DFT results

According to r2SCAN, Y2TcH6 (Fm-3m) (remark: the magnetic order is undecided) has a magnetic moment of 0.06 μ_B/atom.

According to r2SCAN, BaSmFe2O5 (P4/mmm) (remark: 4f moments left out) has a magnetic moment of 0.00 μ_B/atom.

According to r2SCAN, Cu4SrSe4 (P-3m1, no. 164) has a magnetic moment of 0.00 μ_B/atom.

At the r2SCAN level, WTlO3 (Pm-3m, no. 221) (remark: the magnetic order is undecided) shows a magnetic moment of 0.02 μ_B/atom.

According to r2SCAN+rVV10, CrF3 (R-3c, no. 167) has a magnetic moment of 0.00 μ_B/atom.

According to r2SCAN, KI2O5F (Pc, no. 7) has a magnetic moment of 0.00 μ_B/atom.

According to optB86b-vdW, K2(NH3)H2 (Cm) has a magnetic moment of 0.00 μ_B/atom.

According to r2SCAN, Ag3VO4 (I-42m) has a magnetic moment of 0.00 μ_B/atom.

According to r2SCAN+rVV10, ErSI (Pmmn, no. 59) (remark: 4f moments left out) has a magnetic moment of 0.00 μ_B/atom.

According to r2SCAN, BeThB (P-6m2, no. 187) has a magnetic moment of 0.20 μ_B/atom.

According to r2SCAN+rVV10, SnNa3S3 (R-3, no. 148) has a magnetic moment of 0.00 μ_B/atom.

According to r2SCAN+rVV10, Sn4RhLiNa2 (P4/mmm, no. 123) has a magnetic moment of 0.00 μ_B/atom.

According to r2SCAN+rVV10, BiSbO2I2 (P4mm, no. 99) has a magnetic moment of 0.00 μ_B/atom.

According to r2SCAN, Cd2LaKO4 (P-3m1, no. 164) has a magnetic moment of 0.00 μ_B/atom.

According to r2SCAN, AlInK2F8 (P1, no. 1) has a magnetic moment of 0.00 μ_B/atom.

According to r2SCAN, CoTaB2 (Pnma, no. 62) has a magnetic moment of 0.00 μ_B/atom.